{"formula": "amorphous SiO2 with 4.1 OH/nm²", "case": "reaction O-H* + SiH3(NSi2H6) → O-SiH3* + disilazane, 1.45 nm² cell", "xc": "r²SCAN+rVV10", "remark": "one patch of a glass that a learned potential made; the slab has a lower form", "atoms-in-molecules (AIM) charge of the reacting Si atom at the transition state [e]": 2.89, "atoms-in-molecules (AIM) charge of the reacting N atom at the transition state [e]": -2.11}
{"formula": "β-Si3N4(0001) with 6.0 OH and 6.0 NH per nm²", "case": "etch step (*N)2(*NH)Si(OH) + HCl(g) → (*N)2(*NH)SiCl + H2O(g) (HCl replacing OH), 1.50 nm² cell", "xc": "r²SCAN+rVV10", "remark": "the surface is metastable, as it has a lower form; charges from the smooth valence density", "Bader effective charge of the reacting Si atom at the reaction's saddle point [e]": 2.98, "Bader effective charge of the reacting O atom at the reaction's saddle point [e]": -1.35, "Bader effective charge of the reacting Cl atom at the reaction's saddle point [e]": -0.73, "Bader effective charge of the reacting H atom at the reaction's saddle point [e]": 0.68}
{"formula": "bare CoSi2(111) with the surface stacking sequence Si/Co/Si", "case": "reaction HfCl4 → HfCl3* + Cl*, 1.10 nm² cell", "xc": "r²SCAN+rVV10", "remark": "an unconfirmed saddle", "atoms-in-molecules (AIM) charge of the reacting Si atom at the transition state [e]": 0.87, "atoms-in-molecules (AIM) charge of the reacting Hf atom at the transition state [e]": 2.24, "atoms-in-molecules (AIM) charge of the reacting Cl atom at the transition state [e]": -0.73}